Calculated properties

Compound & Symmetry & System & Method & Remark & Result \\
\hline
beta-Si3N4 & No. 176 & Ti_Si–H_i pair, charge -2, spin 1/2, about Cs symmetry, nucleus: Ti with 1 H at 1.78 Å and 4 N at 1.93 to 2.07 Å, part of the defect and with the most spin & HSE06 & transition-metal guests' couplings missed their lab check; the orbital term is left out, and may be large & axial ⁴⁷Ti hyperfine coupling b (A∥ = a + 2b) 15.5 MHz \\
α-quartz SiO2(0001) surface with 9.7 geminal OH groups per nm² & - & etch step (*O)2SiF2 + HCl(g) + H2O(g) → (*O)SiClF2 + *OH + H2O(g) (HCl breaking the Si-O back bond, with H2O as the proton's relay), simulation cell of 1.44 nm² & rev-vdW-DF2//r2SCAN+rVV10 & r2SCAN+rVV10 missed its lab check on barriers; a higher saddle may lie on the way; the saddle covers only a later part of the step & transition-state energy (relative to the separated reactants) 0.58 eV \\
amorphous InGaZnO4 of low density (4.75 g/cm³) & - & Zn atom (bonded to 4 O; 3.25 Å from the defect) at an O vacancy (charge 0; the missing O was bonded to 2 In and 1 Ga; nearest metals Ga at 1.9 Å, In at 1.9 Å, In at 2.4 Å, Zn at 3.3 Å and Zn at 3.4 Å) & r²SCAN & such values missed their lab check; a learned potential made the glass; the structure isn't a minimum in HSE06 & quadrupole coupling C_Q of ⁶⁷Zn 38.6 MHz; field-gradient asymmetry η 0.74 \\
gas-phase reaction ScCp2(iBu) → ScCp2 + iBu & - & - & a collision-limit estimate on CCSD(T)//PBE0-D3(BJ) & not checked against measurements & log10 of an upper bound on the high-pressure rate constant in s⁻¹ (200 °C) -7.9; log10 of an upper bound on the high-pressure rate constant in s⁻¹ (300 °C) -2.8; log10 of an upper bound on the high-pressure rate constant in s⁻¹ (400 °C) 0.7 \\
gas-phase dissociative ionization e⁻ + PhOMe → Ph⁺ + OCH3 + 2 e⁻ & - & parent molecule: anisole & r2SCAN-D4//ωB97X-D3(BJ) & - & thermochemical threshold energy at 0 K 12.22 eV \\
gas-phase dissociative electron attachment e⁻ + GaH(NMe2) → GaH⁻ + NMe2 & - & - & r2SCAN-D4//ωB97X-D3(BJ) & not checked against measurements & thermochemical threshold energy at 0 K 1.39 eV \\
reaction Ir(MeCp)(cod)* + O* → Ir(MeCp)* + cyclo[CH(O)CH2CH2CHCHCH2CH2CH]* on Ir(111) & - & cod: 1,5-cyclooctadiene & rev-vdW-DF2 & this method missed its lab check; the path may rise further; only an estimate, as no saddle converged & activation barrier from the separately adsorbed reactants 1.87 eV \\
bare Cu(111) & - & bis(ethylcyclopentadienyl)ruthenium adsorbed on a full inhibitor layer of 3-hexyne (bound by hexyne → C6H9* + ½ H2; 2.7 per nm²), 1.48 nm² cell, gas at 10 Pa & transition-state theory on r2SCAN+rVV10 & not checked against measurements; with estimated vibrations & log10 of the equilibrium fractional coverage by the intact molecule, ignoring reactions (250 °C) -8.7 \\